{"compound": "a-InGaZnO4 (low density, 4.75 g/cc)", "system": "Ga atom (bonded to 4 O at 1.83 to 1.90 Å) (the higher in coupling of 2 such), quenched sample no. 3, free of defects", "method": "LAK on r2SCAN geometries", "remark": "such values missed their lab check; a learned potential made the glass; the sign means little, as η is near 1", "⁷¹Ga quadrupole coupling C_Q (eQV_zz/h) [MHz]": -17.5}
{"compound": "the reaction CHCHCHCHCCC* + O* → CCHCHCHCCC* + OH* on Mo(110)", "method": "rev-vdW-DF2", "C-H bond length in the transition state (breaking bond) [Å]": 1.57, "hydrogen-oxygen distance in the activated complex (bond being formed) [Å]": 1.20, "TS imaginary mode frequency with a frozen slab (absolute value) [cm^-1]": 1324, "q_ads(TS), net Bader charge [e]": -3.35, "ZPE(TS) − ZPE(reactant state) [eV]": -0.09}
{"compound": "amorphous SiCN:H with a hydrogen content of 39 at.% (simulation cell Si36N22C28H54)", "system": "reaction Si-C + HBr → Si-Br + H-C of one molecule with one Si-C bond, at one 1.87 Å bond picked for a low product, with the attacked Si bonded to 1 H, 1 N and 2 C, and the leaving C to 4 Si at angles of 104°, 108° and 129° to the bond", "method": "PBE0-D3(BJ) on r2SCAN+rVV10 geometries", "remark": "not checked against measurements; the glass is a bond-switching model", "energy of the molecular precursor state relative to the gas-phase molecule plus the empty glass [eV]": -0.48}
{"compound": "amorphous In-Ga-O with In:Ga = 1:1", "system": "O atom (of a hydroxyl; neighbours Ga at 2.13 Å (which has 5 O), In at 2.24 Å (5 O), In at 2.36 Å (6 O), In at 2.57 Å (6 O); H at 1.011 Å; 1.01 Å from the defect) at interstitial H (charge -1; as a hydroxyl; nearest metals Ga at 2.5 Å, In at 2.6 Å, In at 2.8 Å, In at 2.9 Å and In at 3.0 Å)", "method": "HSE06 on r2SCAN geometries", "remark": "such values missed their lab check; a learned potential made the glass; metals trap two of the electrons, and in HSE06 such forms are almost never as stable as charge +1; includes a lasting rearrangement of the glass", "¹⁷O quadrupole coupling constant (C_Q) [MHz]": -4.14, "asymmetry parameter η of the electric field gradient tensor": 0.64}
{"compound": "gas-phase reaction Pt(acac)2 → Pt(acac)(CH3) + CH3C(O)CHCO", "system": "acac: acetylacetonate", "method": "r2SCAN-D4//PBE0-D3(BJ)", "remark": "not checked against measurements", "enthalpy change for the reaction at 298 K [kJ/mol]": 310.1}
{"compound": "Ge", "space_group": "Fd-3m", "system": "interstitial Pt at the intrinsic stacking fault on (111), charge 0", "method": "HSE06 on r2SCAN geometries (VASP)", "remark": "not checked against measurements", "ΔE_seg, most favourable site in the fault, negative values favouring segregation [eV]": -0.313}
{"compound": "unsupported (110) slab of rutile TiO2 (space group P42/mnm) containing 4 cation layers", "system": "2×1 supercell, 2 HF adsorbed on each surface per 38 Å² cell", "method": "PBEsol on r2SCAN+rVV10 geometries", "remark": "not checked against measurements; sensitive to the arrangement of H", "magnitude of the vacuum-level offset between the two faces [eV]": 0.00}
{"compound": "OH-terminated m-HfO2(-111) (terminal OH: 2.3 nm⁻², bridging OH: 2.3 nm⁻²)", "system": "C atom (bonded to H and 2 C; one of 3 alike) of intact adsorbed MgCp2, θ = 0.76 nm⁻²", "method": "r2SCAN+rVV10", "remark": "partly dissociated, with a bond stretched by over 18%", "C-H bond distance [Å]": 1.08, "shortest C–C bond length [Å]": 1.38, "upper end of the C–C bond-length range [Å]": 1.43, "perpendicular height above the outermost heavy atom of the adsorbate-free substrate [Å]": 1.2}
{"compound": "the reactant complex of the gas-phase ligand exchange Ga(CH3)3 + Zn(C2H5)2 → Ga(C2H5)(CH3)2 + Zn(C2H5)(CH3)", "system": "singlet", "method": "r2SCAN-D4//ωB97X-D3(BJ)", "remark": "not checked against measurements", "enthalpy minus the summed enthalpies of the isolated reactants, all at 298 K [kJ/mol]": -32.6}
{"compound": "single gas-phase pair of neutral Zn and Tl atoms", "system": "lowest-energy state found, with respect to the isolated atoms", "method": "scalar-relativistic LDA", "remark": "not checked against measurements; lacks spin-orbit coupling, which matters here", "interaction energy at a separation of 1.1 Å [eV]": 127.6, "interaction energy at a separation of 1.2 Å [eV]": 80.99, "interaction energy at a separation of 1.3 Å [eV]": 51.88, "interaction energy at a separation of 1.4 Å [eV]": 33.30, "interaction energy at a separation of 1.5 Å [eV]": 21.31, "interaction energy at a separation of 1.6 Å [eV]": 13.57}
{"compound": "gaseous Si(NMe2)2(NEtMe)", "system": "name: bis(dimethylamido)(ethylmethylamido)silicon", "method": "binary-encounter-Bethe (BEB) theory on Hartree-Fock orbitals with an ωB97M-V threshold", "remark": "not checked against measurements", "total electron-impact ionization cross section Q_ion(8 eV) [Å²]": 0.411, "total electron-impact ionization cross section Q_ion(10 eV) [Å²]": 0.943, "total electron-impact ionization cross section Q_ion(12 eV) [Å²]": 1.97, "total electron-impact ionization cross section Q_ion(15 eV) [Å²]": 4.09, "total electron-impact ionization cross section Q_ion(20 eV) [Å²]": 9.98, "total electron-impact ionization cross section Q_ion(30 eV) [Å²]": 19.2}
{"compound": "aqueous [WO2(H2PO4)(OH)(H2O)2]", "system": "distorted octahedral, singlet, ligand bound by 1 phosphoryl O, protonated at phosphoryl O ×2; ligand, in any protonation state: phosphate", "method": "ωB97M-V/SMD//B3LYP-D4 with no outer waters", "Wiberg bond order from W to the ligand's phosphoryl O": 0.53, "minimum Wiberg index of the W=O bonds": 1.69, "WBI_max(W=O)": 1.71, "Wiberg bond index (WBI) between W and the hydroxo ligand": 0.82, "W–OH2 Wiberg bond index": 0.22}
{"compound": "SnO2 (P42/mnm) heavily doped with Se to 1.1×10²¹ cm⁻³ (2.08% substitution of O)", "system": "periodic array of neutral dopants, at the undoped r2SCAN lattice, site symmetry m, no spin-orbit coupling", "method": "TASK on r2SCAN geometries", "remark": "not checked against measurements; another form is close in energy, and other methods may prefer it", "ΔE_V on doping (host-core aligned) [eV]": -0.080, "VBM spectral weight [%]": 84, "Se character of the VBM [%]": 1.7, "energy shift of the bottom of the conduction band on doping, with the cores of the host atoms lined up [eV]": 0.107, "fraction of spectral weight preserved at the conduction band edge [%]": 97, "proportion of the CBM wavefunction residing on Se [%]": 1.9}
{"compound": "cluster of 2 W atoms on the bare (010) surface of α-MoO3", "system": "lowest-energy geometry found, no chemical reaction with the support", "method": "PBEsol", "remark": "the same calculation in r2SCAN+rVV10 missed its lab check; a much lower form may have been missed", "energy per metal atom referenced to the bulk phase of the metal [eV]": 1.26, "per-atom atomisation energy of the adsorbed cluster into gas-phase atoms, leaving the clean slab [eV]": 7.88}
{"compound": "Pt2Al3", "space_group": "P-3m1", "system": "randomly placed Al atoms on Pt sites, 6.0 per 100 lattice sites, or 15% of the Pt sites", "method": "LDA on PBEsol geometries", "Fermi-level DOS per atom [states/(eV atom)]": 0.20}
{"compound": "TiCl4 adsorbed on Al-terminated γ-TiAl(110)", "method": "r2SCAN+rVV10//rev-vdW-DF2", "remark": "the same calculation in rev-vdW-DF2 missed its lab check on binding energies; the slab's lower magnetic state isn't used", "ΔG_ads (harmonic approximation, 200 °C, 10 Pa) [eV]": -1.28, "ΔG_ads (harmonic approximation, 300 °C, 10 Pa) [eV]": -1.01, "ΔG_ads (harmonic approximation, 400 °C, 10 Pa) [eV]": -0.75}